DFT results

We ran GGA-PBEsol on atomic I_ads on the (100) face of Cu (copper) (space group Fm3̄m, #225) (unreconstructed, with the step along [011], on the vicinal (9 -1 1) surface with terraces 11.4 Å wide, one I per 7.6 Å of step, with I in the terrace's middle, bonded to 4 Cu of the terrace) and found that its height above the unrelaxed terrace is 1.96 Å and its shortest I-Cu distance is 2.66 Å.